First-principles data

At the HSE06-D3(BJ)//r2SCAN+rVV10 level, the reaction O-H* + O-NbF4* → (O)2NbF3* + HF (later ligand exchange; following O-H* + NbF5 → O-NbF4* + HF; the grafted Nb is bonded to one O and one OH of the surface) on amorphous SiO2 with 4.1 OH per nm² (1.45 nm² cell) (remark: r2SCAN+rVV10 missed its lab check on barriers; a lower path may exist; one patch of a glass that a learned potential made; the saddle may be that of another motion) shows an activation barrier of 1.12 eV, a reverse barrier (from the adsorbed products) of 0.03 eV and an overall barrier (largest rise from any state to a later one, desorption included) of 1.30 eV.

At the DFT-HSE06 level, a Li atom occupying a Zn lattice site neighboring a Zn vacancy in zinc monoxide (ZnO) (charge -1, spin 1, about C1 symmetry, nucleus: Zn with 4 O at 1.95 to 1.97 Å, 1.97 Å from the atom with the most spin, the lower in isotropic coupling's size of 2 such) shows a quadrupole coupling eQVzz/h of ⁶⁷Zn of 8.87 MHz, a field-gradient asymmetry η of 0.29, a net spin on the atom (in its Voronoi cell) of 0.007 electrons, a net s spin on the atom (in its PAW sphere) of -0.005 electrons, a net p spin on the atom (in its PAW sphere) of -0.007 electrons and a net d spin on the atom (in its PAW sphere) of 0.018 electrons.